We ran optB88-vdW on the As_{S} defect (next to 1 Mo and 2 Ta) in TaMoS4 (Pmmn) (1-in-16 replacement) and found that its near-Fermi-level density of states (DOS, window half-width ≈ 0.4 eV) is 0.490 states/eV per atom.
We ran revTPSS on BiRuO3 (R3c) (remark: doubtful) and found that its near-Fermi-level density of states (DOS, window half-width ≈ 0.4 eV) is 0.612 states/eV per atom.
We ran WC on the Zr_{W} defect (next to 4 Mo and 4 W) in ordered W0.5Mo0.5 (Pmmm) (dopant: Zr, 12.5%) and found that its near-Fermi-level density of states (DOS, window half-width ≈ 0.4 eV) is 0.507 states/eV per atom.
When the As_{S} defect (site 4 of 4) in ordered W0.5Mo0.5STe (Pm) (dopant: As, 12.5%) is calculated with rVV10 (remark: doubtful: the average over energy may be far from the value at the Fermi level itself, and can even change the other way), the near-Fermi-level density of states (DOS, window half-width ≈ 0.4 eV) is 0.320 states/eV per atom.
When the H_{i}^{0} defect in Cu3Sn (P63/mmc) (calculated in a cell of 24 atoms) is calculated with r2SCAN+SOC, the near-Fermi-level density of states (DOS, window half-width ≈ 0.4 eV) is 0.251 states/eV per atom.
When Si3C (P-1) is calculated with GFN1-xTB (tight binding), the near-Fermi-level density of states (DOS, window half-width ≈ 0.4 eV) is 0.133 states/eV per atom.
We ran GGA-PBEsol on WMn2Sn (Fm-3m) and found that its near-Fermi-level density of states (DOS, window half-width ≈ 0.4 eV) is 0.554 states/eV per atom.
We ran GGA-PBE on TaVNb4N6 (P-62m) and found that its near-Fermi-level density of states (DOS, window half-width ≈ 0.4 eV) is 0.137 states/eV per atom.
When the Ge_{Ga} defect in Co3Ga (P63/mmc) (1-in-6 replacement) is calculated with r2SCAN meta-GGA, the near-Fermi-level density of states (DOS, window half-width ≈ 0.4 eV) is 1.063 states/eV per atom, the spin polarisation of the electronic states near the Fermi level is -70.08 %, the total spin magnetic moment of the cell is 27.7 μB and the largest single-site spin moment (m_max) is 1.689 μB.
We ran GGA-PBEsol on HfTiZr2Nb2N6 (Amm2) and found that its near-Fermi-level density of states (DOS, window half-width ≈ 0.4 eV) is 0.413 states/eV per atom.
We ran DFT-LDA on the As_{Si} defect (next to 4 Sn) in ordered Sn0.5Ge0.25Si0.25 (P3m1) (1-in-8 replacement) and found that its near-Fermi-level density of states (DOS, window half-width ≈ 0.4 eV) is 0.180 states/eV per atom.
When the V_{Sn}^{0} defect (site 1 of 2) in Ag11CuSn4 (Fmm2) (calculated in a cell of 32 atoms) is calculated with GGA-PBE, the near-Fermi-level density of states (DOS, window half-width ≈ 0.4 eV) is 0.287 states/eV per atom.
When PdPb2 (I4/mcm) is calculated with rSCAN, the near-Fermi-level density of states (DOS, window half-width ≈ 0.4 eV) is 0.452 states/eV per atom.
When the N_{C} defect in TaC (I4/mmm) (biaxial ε∥ = -1.6% on (001), doping level 1/16) is calculated with GGA-PBEsol, the near-Fermi-level density of states (DOS, window half-width ≈ 0.4 eV) is 0.291 states/eV per atom.
When Ga substituting for Si (next to 2 C) in Si3CGe2 (Imm2) (under +1.6% of biaxial strain in the (001) plane (on the ordered crystal's own axes), 6.67% Ga) is calculated with GGA-PBEsol, the near-Fermi-level density of states (DOS, window half-width ≈ 0.4 eV) is 0.095 states/eV per atom.
We ran r2SCAN meta-GGA on the Si_{i}^{0} defect in Pt3Ni5Si8 (Pm) (calculated in a cell of 32 atoms) and found that its near-Fermi-level density of states (DOS, window half-width ≈ 0.4 eV) is 0.281 states/eV per atom.
When AuInSn (Amm2) is calculated with DFT-LDA, the near-Fermi-level density of states (DOS, window half-width ≈ 0.4 eV) is 0.392 states/eV per atom.
We ran optB88-vdW on Cl substituting for N (next to 1 Ti and 5 Zr) in HfZr2Ti2N5 (I4/mmm) (20% Cl) (remark: doubtful: the average over energy may be far from the value at the Fermi level itself, and can even change the other way) and found that its near-Fermi-level density of states (DOS, window half-width ≈ 0.4 eV) is 0.396 states/eV per atom.
We ran WC+SOC on As substituting for P (6-fold site) in TiCrP (P-62m) (16.7% As) and found that its near-Fermi-level density of states (DOS, window half-width ≈ 0.4 eV) is 0.646 states/eV per atom.
We ran GGA-PBE on HfZrVN3 (P3m1) (remark: doubtful) and found that its near-Fermi-level density of states (DOS, window half-width ≈ 0.4 eV) is 0.547 states/eV per atom.
We ran DFT-LDA on the V_{S}^{0} defect (site 4 of 4) in ordered SnS1.25Te0.25Se0.5 (Cm) (calculated in a cell of 24 atoms) and found that its near-Fermi-level density of states (DOS, window half-width ≈ 0.4 eV) is 0.160 states/eV per atom.
We ran GGA-PBEsol on the Te_{Pt}^{0} defect in PtTe (R-3m) (+1% biaxial strain in the (0001) plane, 28-atom supercell) and found that its near-Fermi-level density of states (DOS, window half-width ≈ 0.4 eV) is 0.464 states/eV per atom.
We ran PBE+D3(BJ) on Au2ZnSiO4 (P-3m1) (remark: doubtful) and found that its near-Fermi-level density of states (DOS, window half-width ≈ 0.4 eV) is 0.538 states/eV per atom.
When Ta5Sb3As (Cm) is calculated with GGA-PBEsol, the near-Fermi-level density of states (DOS, window half-width ≈ 0.4 eV) is 0.379 states/eV per atom and the E_mix (ref. Ta5As4 and Ta5Sb4, both I4/m) is 2.267 meV atom⁻¹.